With r2SCAN+rVV10//rev-vdW-DF2, we obtain for the reaction Ru(EtCp)2* → Ru(EtCp)* + (EtCp)* on Ru(10-15) (remark: the same calculation in rev-vdW-DF2 missed its lab check; an adsorbate's ring lies on the surface, and has nearly left its metal) a forward activation barrier from the adsorbed reactant of 0.08 eV.

With optB88-vdW//rev-vdW-DF2, we obtain for the reaction Rh(C2H4)2(acac)* → Rh(CH3C(O)CHC(CH2)O)(C2H4)2* + H* on Rh(100) (acac: acetylacetonate) (remark: the same calculation in rev-vdW-DF2 missed its lab check) a forward activation barrier from the adsorbed reactant of 0.63 eV and a TS energy vs. gas-phase reactant of -2.34 eV.

Calculations on the reaction AlH(Cp)* → Al(Cp)* + H* on Al-terminated Ni2Al3(10-11) with r2SCAN+rVV10//rev-vdW-DF2 (remark: the same calculation in rev-vdW-DF2 missed its lab check) yield a forward activation barrier from the adsorbed reactant of 0.35 eV.

With rev-vdW-DF2, we obtain for the reaction CH3C(CH)O* → CH3C(C)O* + H* on Pt(111) (remark: this method missed its lab check) a forward activation barrier from the adsorbed reactant of 0.76 eV.

With RPBE//rev-vdW-DF2, we obtain for HCOOH(ads) → HCOO(ads) + H(ads) on acetylacetonate-covered Mo(321) (1.8 ligands/nm²) (1.67 nm² cell, acac: acetylacetonate) (remark: the layer has a lower arrangement that the search missed) a forward activation barrier from the adsorbed reactant of 0.82 eV and an Ea,rev (from separately adsorbed products) of 1.61 eV.